First-principles data

We ran PBEsol on AuIn₃P₂Te₂ in P4̄m2 and found that its bulk modulus is 57 GPa.
We ran PET-OMAD-S (machine-learned potential) on MgZnGe in P6₃/mmc (remark: without LO-TO splitting) and found that its highest zone-center phonon is 263 cm-1.
We ran OFR2 on Li₂PtH₆ (lithium hexahydridoplatinate(IV)) in Fm3̄m and found that its volume is 8.0 Å³/atom.
When KSeO₄ in P1̄ (+2.25% uniaxial strain parallel to [100]) is calculated with PBEsol, the energy relative to the unstrained cell is 0.176 meV/atom and the uniaxial stress, positive in tension is 0.310 GPa.
When ZrGaAl2 in P4/mmm is calculated with PBEsol, the volume is 16.7 Å³/atom.
When SnTe in Pnma (+1% uniaxial strain along [010], other dimensions held) is calculated with r2SCAN+rVV10, the mean distance to the nearest neighbour is 2.949 Å, the shortest distance from Te to its first shell of neighbours is 2.949 Å and the longest distance from Te to its first shell of neighbours is 2.997 Å.
We ran HISS on CaTl₂Bi₂ in P6₃/mmc and found that its density of states within about 0.2 eV of the Fermi level is 0.130 states/eV per atom.
When Al4GaP5 in I-4 is calculated with HSE06, the theoretical smallest direct gap is 2.802 eV.